Calculated properties

r2SCAN predicts that an O atom (bonded to 4 Zn at 1.88 to 2.12 Å) in amorphous indium zinc oxide with an atomic In:Zn ratio of 1:2 (quenched sample no. 3, free of defects) (remark: such values missed their lab check; a learned potential made the glass) has an oxygen-17 quadrupolar coupling C_Q of 2.19 MHz and an electric-field-gradient (EFG) asymmetry η of 0.53.